[MACE-MPA-0 (machine-learned potential)] ZrZn2SiO6 (R3, no. 146) (remark: without LO-TO splitting): highest optical phonon frequency at Γ = 740 cm^-1
[GGA-PBE] In5PAs2Sb2 (R3m): unit-cell parameter a = 4.470 angstrom, length of lattice vector c = 54.88 angstrom, ρ = 5.237 g/cm^3, average nearest-neighbor distance ⟨dNN⟩ = 2.688 angstrom, shortest bond length from As to its first coordination sphere = 2.669 angstrom, longest center-to-vertex distance in the As coordination polyhedron = 2.717 angstrom
[LAK] NiCo2RuSi8 (C2/m, no. 12) (remark: doubtful: it includes the strain energy of another functional's geometry): formation energy = -0.2 eV/atom
[B3PW91] rock-salt CaS (Fm-3m, no. 225): calculated energy gap = 4.3 eV [experimental value: band gap = 4.4 eV (indirect)]
[GGA-PBE] SnZrBa2O6 (P4/mmm, no. 123): bulk modulus K = 144 GPa
[PBE+D3(BJ)] Mg2PCl (R3m, no. 160): lowest ω_opt(Γ) (< 0 if imaginary) = 69.35 cm^-1
[r²SCAN] Mg3ZnCd2S3Se3 (Cm), +3% uniaxial strain along [010], other dimensions held: orientationally averaged effective hole mass (harmonic average) = 0.518 m_0, strain energy = 5.770 meV per atom, longitudinal stress in uniaxial tension (+) or compression (−) = 2.600 GPa
[GGA-PBE] Ta4MnS8 (P63/mmc), +1.2% biaxial strain in the (0001) plane: (0001) out-of-plane strain = -0.492 %